{"formula": "ZrO2 with a Cd3In overlayer", "xc": "r2SCAN", "remark": "a learned potential made the glass; this method failed a lab check: effective work function on HfO₂", "effective work function of the metal on the dielectric [eV]": 3.913}
{"formula": "Al2O3 with a crystalline Zr3MoN4 overlayer, interfacial oxygen 4.5 nm⁻²", "xc": "r2SCAN", "remark": "a learned potential made the glass; this method failed its lab check", "effective work function of the metal on the dielectric [eV]": 4.624}